First-principles data

trigonal Cs2Zr(PO4)2 in P-3m1, no. 164 by r²SCAN -> calculated bandgap energy 4.83 eV
hexagonal KCuTe in P-6m2, no. 187 by r²SCAN -> density ρ 4.42 g/cm³, signed distance to the hull of all other phases (positive above) 7 meV atom⁻¹, E_coh 3.04 eV per atom
orthorhombic RbPt4Tl in Cmmm, no. 65 by r²SCAN -> net magnetic moment μ 0.00 μ_B/atom
tetragonal LaRuP in P4/nmm, no. 129 by r²SCAN -> E_f -1.11 eV per atom
tetragonal Ag2CuTaSe4 in P-42m, no. 111 by HSE06 -> calculated direct band gap 2.92 eV
rutile ZnF2 in P4_2/mnm, no. 136, ISPIN = 1 by r2SCAN+U -> E_f -2.60 eV per atom; vs experiment: ZnF2 (P42/mnm): formation enthalpy -764.4 kJ/mol (298 K, fluorine bomb calorimetry)
Ti3Bi in Pm-3n by r²SCAN -> V/N 18.7 Å3/atom
orthorhombic RuOF3 in Cmcm, no. 63 by r2SCAN+rVV10 -> max. atomic moment 1.15 μ_B, spontaneous magnetization 0.00 T, energy gain of the FM state over the most stable alternative spin configuration -176.9 meV per magnetic atom
orthorhombic WOsPt in Pnma, no. 62 by r²SCAN -> E_f -0.18 eV per atom
Ca3O(OH)4 in P-3m1 by r2SCAN+rVV10 -> net magnetic moment μ 0.00 μ_B/atom
trigonal VBr2 in P-3m1, no. 164 by HSE06+D3 -> net magnetic moment μ 0.00 μ_B/atom
cubic Na3AlH6 in Fm-3m, no. 225 by r²SCAN -> shear elastic modulus 16.5 GPa, E-modulus 42 GPa